{"formula": "alpha-Al₂O₃", "case": "Ag on the Al site (Ag_Al), charge +1, spin 1/2, about C1 symmetry, nucleus: Ag with 6 O at 1.96 to 2.12 Å, part of the defect and with the most spin", "xc": "PBEsol on HSE06 geometries", "remark": "transition-metal guests' couplings missed their lab check; the orbital term is left out, and may be large", "silver-107 anisotropic hyperfine interaction parameter b (with A∥ = a + 2b) [MHz]": -23.4}
{"formula": "β-Si3N4", "sg": "P63/m", "case": "interstitial Ag, charge -2, spin 1/2, about Cs symmetry, nucleus: Ag with 6 N at 2.55 to 2.89 Å and 5 Si at 2.63 to 2.92 Å, part of the defect, 2.7 Å from the atom with the most spin", "xc": "DFT-HSE06", "remark": "transition-metal guests' couplings missed their lab check; this charge is never the stable one", "silver-107 anisotropic hyperfine interaction parameter b (with A∥ = a + 2b) [MHz]": 2.84}
{"formula": "wurtzite AlN", "sg": "P63mc", "case": "Ag on Al's site, charge +1, spin 3/2, about C3v symmetry, nucleus: Ag with 4 N at 2.12 to 2.13 Å, part of the defect and with the most spin", "xc": "DFT-HSE06", "remark": "transition-metal guests' couplings missed their lab check; the orbital term is left out, and may be large", "silver-107 anisotropic hyperfine interaction parameter b (with A∥ = a + 2b) [MHz]": 0.60}